First-principles data

We ran a learned potential (on structures that it relaxed and DFT didn't) on Y3Ta7O22 (yttrium tantalum oxide) (No. 149) (ion: Cu, by: interstitial, directions: 1) (remark: here with no correction for the supercell's size) and found that its MLIP migration barrier of interstitial Cu along the lowest-energy path is 1.69 eV.